DFT results

DFT-PBEsol gives the (100) surface of BaSrSi4 [I-4m2] (4.5 Å film) a nearest-neighbor distance averaged over all atoms of 2.605 Å, a geometric slab thickness excluding atomic radii of 3.497 Å and a shortest nearest-neighbor distance of 2.333 Å.
PET-OMat-S (machine-learned potential) gives CeMn2Ge2 [I4/mmm] a mean atomic volume of 17.3 Å^3/atom.
optB88-vdW predicts that a 2D sheet of As4 Cr1 I4 Mo2 W1 (remark: doubtful: it includes the strain energy of another functional's geometry) has a ΔE$_{mix}$ vs. isostructural 2D WMoAs$_{2}$I$_{2}$ and 2D CrMoAs$_{2}$I$_{2}$ of 56.23 meV/atom.
rev-vdW-DF2 predicts that hexagonal O1 Se1 W1 [P$\bar{6}$m2, No. 187] has an a-axis lattice constant of 3.031 Å and a length of lattice vector c of 11.85 Å.
DFT-PBEsol predicts that gallium incorporated on the aluminum sublattice (Ga$_\text{Al}$) (next to 2 Ag, 6 Al and 4 Ta) in tetragonal Ag1 Al5 Ta2 [P4/mmm, No. 123] (site fraction 1/20) (remark: doubtful: the cells may differ in a second way, such as a distortion that only some of them made, so their differences needn't come from the stated change) has an average distance from the dopant site to its 12 nearest neighbors of 2.859 Å.
DFT-PBEsol predicts that monoclinic Pd1 Si2 Ti1 [P2$_{1}$/m, No. 11] has an a-axis lattice constant of 4.870 Å, a length of lattice vector b of 3.519 Å, a length of lattice vector c of 6.867 Å, a D$_{calc}$ of 5.951 g/cm^3, a nearest-neighbor distance averaged over all atoms of 2.419 Å and an interaxial angle β in the conventional cell of 93.42 deg.
PET-OMAD-S (machine-learned potential) predicts that chalcopyrite CuInSe$_{2}$ (110) (10.2 Å thick film) has a γ$_{surf}$ of 0.37 J m-2.
In the lab, RuSi (phase not stated) shows a formation enthalpy of -84.098 kJ/mol. RPBE gives B2 RuSi (remark: doubtful: it includes the strain energy of another functional's geometry) a ΔE$_{f}$ of -0.56 eV per atom.
DFT-PBEsol predicts that a neutral Se interstitial in Cd3SSeTe [P3m1] (24-atom cell, from the pure elements) has an E$_{f}$ of 1.35 eV.
PET-MAD-S 1.6 (machine-learned potential) predicts that the (11-20) surface of PbCdSSe [P3m1] (4.1 Å film) has a γ$_{surf}$ of 0.31 J m-2.
PW91 gives GeSiO4 [P21/c] (remark: doubtful: it includes the strain energy of another functional's geometry) a ΔE$_{f}$ of -2.02 eV per atom.
DFT-r2SCAN predicts that CaPd2Ge2 [I4/mmm] (remark: doubtful: it includes the strain energy of another functional's geometry) has a ΔE$_{f}$ of -0.73 eV per atom.